Simulation summary

| compound | symmetry | system | theory | remark | result |
|---|---|---|---|---|---|
| bare Mo(110) | - | reaction MoCl5 → MoCl4* + Cl* at a full inhibitor layer of pyrrole (bound by pyrrole → C4H4N* + ½ H2; 4.6 per nm²), less one molecule per cell,, 1.54 nm² cell, gas at 10 Pa | transition-state theory on optB88-vdW//r²SCAN+rVV10 | not checked against measurements; the inhibitors move aside, over an unknown barrier; with estimated vibrations | log10 of the forward rate per site in s⁻¹ at 400 °C, ignoring the reverse reaction 4.1 |
| clean m-HfO₂(-111) | - | N atom (in C2H6N; bonded to 2 C, and to Hf of the surface) of reacted SiMe2(NMe2)2 (split into C4H12NSi (on Hf and O) and C2H6N (on Hf)), coverage 0.76 per nm² | HSE06 ΔSCF on r²SCAN+rVV10 geometries | its lab check passed, but had no case like this; other products may be lower | N 1s BE (vs. E_vac of the adsorbate-free surface, one-point calibration to experiment) 402.39 eV |
| Cu_Ga in free-standing monolayer GaS | - | - | HSE06 | a charge is only barely stable | preferred charge state when the Fermi level lies at the middle of the band gap 0.00 e; most positive stable charge state 1 e; most negative thermodynamically stable charge -2 e |
| ring cleavage of surface-bound cyclo[CCCHCHCHCH] to give the open-chain species CCHCHCHCHC* on Ru(10-11) | - | - | optB88-vdW//rev-vdW-DF2 | not checked against measurements | ΔE_rxn (species adsorbed separately) -0.43 eV |
| reaction Al(CH3CH(CH2)CH3)2(CH3)* → Al(CH3CH(CH2)CH3)(CH3)* + CH3CH(CH2)CH3* on Al-terminated Al3Ta(110) | - | - | rev-vdW-DF2 | this method missed its lab check; the saddle has no imaginary mode on a rigid slab; the path may not begin at the reactant's pose | transition-state level on the energy profile, with the gas-phase reactant as zero -1.18 eV |
| an O vacancy in amorphous In-Zn oxide (In:Zn = 1:3) | - | 153-atom sample no. 2 | DD-PBE0 | a learned potential made the glass; not checked against measurements | (+2/0) charge transition level below the conduction band minimum, between the most stable site of each charge state -0.24 eV |
| amorphous Ta2O5 with 4.7 OH per nm² | - | reaction [C5H7O2]* + MoCl5 → Cl* + [C5H7O2]MoCl4* at a full inhibitor layer of acetylacetone (enol) (bound by Hacac + OH* → C5H7O2* + H2O; 3.1 per nm²), 1.27 nm² cell | r²SCAN+rVV10 | an unconfirmed saddle; one patch of a glass that a learned potential made; the slab has a lower form | reacting Mo-O distance at the transition state 2.89 Å; reacting Cl-Ta distance at the transition state 3.00 Å; reacting Mo-Cl distance at the transition state 2.35 Å; reacting O-Ta distance at the transition state 2.13 Å |
| W(110) (clean surface) | - | tetrakis(ethylmethylamido)hafnium adsorbed on a full inhibitor layer of acetylacetone (enol) (bound by Hacac → C5H7O2* + ½ H2; 2.7 per nm²), 1.48 nm² cell, gas at 10 Pa | transition-state theory on optB88-vdW//r²SCAN+rVV10 | not checked against measurements; with estimated vibrations | log10 of the fractional coverage of physisorbed or chemisorbed intact molecules in equilibrium with the gas at 250 °C, not counting reactions -7.0 |
| AlMe3 adsorbed on α-quartz SiO2(0001) with 9.7 geminal silanols per nm² | - | coverage 0.70 per nm², intact | r²SCAN+rVV10 | - | net Bader charge of the adsorbate 0.05 e; adsorption-induced change in vacuum level, ΔE_vac 0.32 eV |
| trigonal Ni₂Al₃ | P-3m1, No. 164 | Co incorporated on the Al sublattice (Co_Al), the 2d Al site | r2SCAN | - | defect relaxation volume (180-site supercell) -1.7 Å3; separation between the defect atom and its nearest Ni neighbour 2.41 Å; QTAIM charge of the Co defect atom 0.00 e; Co defect site moment along the supercell's total magnetic moment 1.96 Bohr magnetons |
| amorphous In-Ga oxide (In:Ga = 3:1) | - | O atom (bonded to 4 In; 3.40 Å from the defect) at an O vacancy (charge 0; the missing O was bonded to 3 In; nearest metals In at 1.8 Å, In at 2.2 Å, In at 2.3 Å, In at 2.8 Å and Ga at 3.8 Å) | r2SCAN | such values missed their lab check; a learned potential made the glass | C_Q (e²qQ/h) of ¹⁷O 2.09 MHz; EFG tensor asymmetry 0.66 |
| Σ19 (331)[1-10] symmetric tilt grain boundary in rock-salt TiN | - | - | LDA + Landauer transport | the same calculation in r2SCAN missed its lab check on pure metals' clean boundaries; its magnetic state is unsure | specific resistance, ↑ spin channel only 1.84 fΩ m²; specific resistance for spin-down electrons 1.84 fΩ m² |
| amorphous 2:1:3 indium-gallium-zinc oxide | - | O atom (neighbours Ga at 1.89 Å (which has 5 O), Zn at 1.96 Å (4 O), Zn at 2.02 Å (4 O)), defect-free, quenched sample 1 | LAK ΔSCF on r²SCAN geometries | not checked against measurements; a learned potential made the glass | O 1s core-level binding energy shift relative to the O average in the defect-free film 0.17 eV |
| amorphous 5:1:3 indium-gallium-zinc oxide | - | O atom (neighbours In at 1.99 Å (which has 5 O), In at 2.04 Å (6 O), In at 2.11 Å (6 O)), defect-free, quenched sample 4, 1 eV broadening, energy scale calibrated to ZnO's measured peak | r²SCAN with half a core hole | not checked against measurements; a learned potential made the glass | O K-edge absorption intensity at the top of peak 1 of 3 (as a cross section) 0.79 Mb; O K-edge XANES peak height (absolute cross section, 2nd of 3 peaks) 0.99 Mb; absolute height of the 3rd of 3 oxygen K-edge absorption peaks 0.47 Mb |
| H₂Se adsorption on OH- and H-covered Si(100)-2×1, one OH and one H per dimer, all OH on the same side of the row | - | coverage 0.85 per nm², intact | ωB97M-V//r²SCAN+rVV10 | not checked against measurements | adsorbate binding energy Eb (more negative = stronger binding) -0.35 eV |
| oxygen-deficient antipolar Pbca HfO₂ with cation fractions of 6.25% La and 6.25% Gd compensated by vacancies at 3.12% of the oxygen positions | - | stress-free, one quasi-random Hf28La2Gd2O62 cell | PBEsol | not checked against measurements | pseudocubic short-axis length 5.103 Å; pseudocubic lattice parameter bpc, with apc ≤ bpc ≤ cpc 5.116 Å; longest edge of the pseudocubic cell 5.232 Å |
| single gas-phase pair of neutral Ga and Cd atoms | - | lowest electronic state found, relative to the separate atoms | scalar-relativistic MP2 | not checked against measurements | two-body interaction energy at 2.4 Å separation 0.007 eV; two-body interaction energy at 2.6 Å separation 0.040 eV |
| Mg and Si co-doped wurtzite AlN (16.7% and 16.7% of cation sites, respectively) | - | stress-free, one quasi-random Al32Mg8Si8N48 cell | HSE06 | not checked against measurements | a 3.117 Å; c-axis lattice constant 4.980 Å |
| cubic IrAl | Pm-3m, No. 221 | N interstitial defect (Nᵢ), most stable site, N taken from N2 gas | PBEsol on rescaled r²SCAN geometries | not checked against measurements; the real crystal is probably full of vacancies, unlike this ideal one | E_sol (no ZPE) 2.94 eV; zero-point-corrected dissolution energy (zero-point term from r²SCAN) 2.97 eV |
| Ta3N5 | Cmcm | interstitial B, with chemical potentials relative to the elements of -1.73 eV for B | r²SCAN with HSE06 band edges | a lower state may be missing; not checked against measurements | formation energy at the VBM for charge state +3 -3.41 eV; formation energy at the VBM for charge state -1 6.33 eV; defect formation energy E^f for a mid-gap Fermi level 0.00 eV |
| beta-Ga₂O₃ | - | N interstitial defect (Nᵢ), charge +1, spin 1, about Cs symmetry, nucleus: Ga with 5 O at 1.91 to 2.09 Å and 1 N at 2.04 Å, 2.04 Å from the atom with the most spin, mean of 2 alike | r²SCAN on HSE06 geometries | the sign means little, as η is near 1 | e²qQ/h for ⁶⁹Ga 9.39 MHz |
| gas-phase reaction Zn(NHtBu)2 → Zn(NH2)(NHtBu) + Me2C=CH2 | - | - | PBE0-D3(BJ) | not checked against measurements | single-step barrier height in enthalpy at 298 K 259.1 kJ mol⁻¹; ΔS‡ (298 K, 1 bar), one step 4 J/(mol K) |
| cubic CoAl | Pm-3m, No. 221 | unsupported 1.2-nm-thick nanosheet with (110) faces, made, 6 atomic layers, 300 K, current along [001] | PBEsol | not checked against measurements | ballistic conductance per unit width 10.4 G₀/nm; ballistic electrical conductance divided by cross-section area 0.670 ×10¹⁵ S/m²; Sharvin conductance per unit area relative to the bulk value 1.38; fraction of bulk conductivity at the same constant scattering time 1.04 |
| Si on Al's site in a stack of amorphous Al₂O₃ between Ru(0001) electrodes | - | 2.4 Å from the electrode's outer plane at interface 1, at a site bonded to 3 O + 2 Ru, 10.5×10¹³ per cm² | PBEsol | one site in one model; not checked against measurements | formation energy at the electrode's Fermi level (against Si and fcc Al) 0.77 eV |